First-principles data

clean (111) surface of Ni, reaction SiMe3(NMe2) → SiMe3* + NMe2* (dissociative adsorption), 0.83 nm² supercell
functional: r2SCAN+rVV10
remark: other bonds change too; the saddle covers only part of the step; the saddle may be that of another motion
net Bader charge of the reacting Ni atom at the saddle point: 0.17 e
net Bader charge of the reacting Si atom at the saddle point: 2.73 e
net Bader charge of the reacting N atom at the saddle point: -1.39 e